Simulation summary

| formula | space group | method | shear modulus of elasticity [GPa] | elastic modulus (E) [GPa] |
|---|---|---|---|---|
| TlCu3O2 | P-3m1 | r2SCAN+U | 8 | 20 |
| rhombohedral Y3Ga4Se | R-3m, no. 166 | r²SCAN | 60 | 144 |
| rhombohedral HfZr2N4 | R-3m, no. 166 | r²SCAN | 78 | 210 |
| Sc2SbI2 | P-3m1 | r²SCAN | 12 | 30 |